DFT results

formula; system; theory; workfunction [eV]
Ta₅Mo₂; (0001) thin film, slab thickness ca. 13 Å, Miller indices {111} referred to the underlying cubic lattice; r2SCAN meta-GGA; 3.63